First-principles data

- RhIrO4 (Cmmm), (100) surface, 9.6 Å film: revPBE (remark: doubtful: it includes the strain energy of another functional's geometry) γ_surf 1.3 J m⁻²
- Lu2Pd2In (P4/mbm), (100) face, 7.6 Å film: PET-OMat-S (machine-learned potential) γ_surf 1.2 J m⁻²
- PtAu (R-3m), (11-20) face, 4.2 Å film: EAM (force field) γ_surf 0.9 J m⁻²
- fluorite-type CoSi2, (111) face, 12.3 Å film: DFT-PBE (remark: doubtful: it includes the strain energy of another functional's geometry) γ_surf 1.5 J m⁻²
- SnPb2SiCGe3 (Amm2), (010) surface, 12.4 Å film: PET-OMat-S (machine-learned potential) γ_surf 0.6 J m⁻²
- K2PdF4 (I4/mmm), (001) face, 6.4 Å film: DFT-PBEsol (remark: doubtful) γ_surf 0.2 J m⁻²
- TiW (P21/m), (001) face, 5.1 Å film: EAM (force field) γ_surf 1.6 J m⁻²
- NbAs (I41md), (100) face, 6.9 Å film: DFT-PBE γ_surf 2.2 J m⁻²
- Sr2FeH6 (Fm-3m), (111) face, 17.2 Å film: DFT-PBE (remark: doubtful) γ_surf 0.5 J m⁻²
- VMoN2 (P63/mmc), (11-20) face, 5.6 Å film: MACE-MPA-0 (machine-learned potential) γ_surf 1.8 J m⁻²
- monoclinic InGaO3 (C2/m), (100) surface, 12.7 Å film: DFT-PBE (remark: doubtful: it includes the strain energy of another functional's geometry) γ_surf 0.4 J m⁻²
- TaVH (Fdd2), (010) face, 4.5 Å film: DFT (LDA) (remark: doubtful: it includes the strain energy of another functional's geometry) γ_surf 2.3 J m⁻²